Al3PAs2 (P3m1), P = 4 GPa
functional: SevenNet-l3i5 (machine-learned potential)
V/N: 21.4 Å³/atom

Cd5HgZn2Se8 (P3m1), -1% uniaxial strain along [0001]
functional: DFT-PBE
V/N: 28.3 Å³/atom